Simulation summary

formula	symmetry	system	method	remark	result
WCo3	I4/mmm	(100)-oriented surface, slab thickness = 8.9 Å	DFT (r2SCAN)	doubtful	density of states within about 0.2 eV of the Fermi level 0.677 states/eV per atom; spin polarisation near the Fermi level -25.67 %; largest spin moment on one atom 1.921 μB
KRhSe2	R-3m	-	hybrid DFT (HSE06)	doubtful: it includes the strain energy of another functional's geometry	energy of formation -0.93 eV per atom